Calculated properties

At the HSE06@PBE level, a sheet of WMoO6 (-2% uniaxial strain in its plane, at right angles to a shortest lattice vector) shows a computed minimum direct band gap of 3.267 eV.

At the rev-vdW-DF2 level, SnZnO₃ (space group R3c, #161) ((0001) biaxial strain, ε∥ = -3.6%, ε⊥ = 0) shows an electron band mass of 0.20 m_e.

According to DFT-PBEsol, Zn₂Hg₂SeSTe₂ (space group P3m1, #156) (-3% [0001] uniaxial strain) has a strain-induced change in total energy of 6.257 meV atom⁻¹ and a σ_uniaxial (tensile > 0) of -2.352 GPa.

According to RPBE, MoSnS₄ (space group P2₁/m, #11) (-0.5% equibiaxial strain in (001)) has a computed band gap of 0.0 eV.

At the DFT (r2SCAN) level, YSc2N3 (space group C2/m) (C2/m order with 44% unlike pairs) (remark: doubtful: it includes the strain energy of another functional's geometry) shows an energy per atom referenced to the C2/m-ordered phase with 50% unlike pairs of -7.540 meV atom⁻¹.

At the DFT-PBEsol level, CdSe (space group Fm-3m) (remark: doubtful) shows a N(E) within ~0.2 eV of EF of 0.168 states/eV per atom.

At the SevenNet-0 (machine-learned potential) level, NbZr₂Ba₃O₉ (space group P4/mmm, #123) shows a lowest Γ-point phonon frequency excluding acoustic modes (imaginary reported as negative) of 60.53 cm^-1.

At the PBE+D3 level, Sn₂GeSi (space group P4̄m2, #115) (6 GPa) shows a V/N of 26 Å^3/atom.